Task: estimate the r2SCAN result for Rb2Ti4H3F21 (space group P-1).
Answer: ⟨q$_{Bader}$⟩(Rb) 0.94 e, ⟨q$_{Bader}$⟩(Ti) 2.54 e, ⟨q$_{Bader}$⟩(H) 0.75 e and ⟨q$_{Bader}$⟩(F) -0.68 e

Q: What does r2SCAN give for Ba2 P3 Pd3 (space group Immm)?
A: The average Bader volume of Ba is 23.8 Å^3, the average Bader volume of Pd is 19.8 Å^3 and the average Bader volume of P is 19.8 Å^3.